Simulation summary

Ag2Cu3Ge (space group R-3m) was studied in PBEsol, where its resistivity ρ at 300 K equals 11.7 μΩ·cm.